Simulation summary

| Compound | System | Functional | Remark | Binding energy of the Mo 3d5/2 photoemission line (zero at the Fermi level, calibrated using one measured line) [eV] | ΔE_B(Mo 3d5/2) relative to the substrate line [eV] |
|---|---|---|---|---|---|
| Mo(110) surface with a 1/2 ML (2×1) oxygen overlayer in threefold sites | surface Mo atom (bonded to 2 O and 10 Mo, and to Cl of the adsorbate; 1.1 Å below the adsorbate-free surface's top heavy atom) beside reacted MoOCl4 (split into Cl3MoO (on Mo and O) and Cl (on Mo)), coverage 0.89 per nm² | RPBE ΔSCF on r2SCAN+rVV10 geometries | its lab check passed, but had no case like this; other products may be lower | 228.30 | 0.40 |